| formula | symmetry | method | compression modulus [GPa] |
|---|---|---|---|
| Ta4Nb5 intermetallic | I4/mmm | PBEsol | 195 |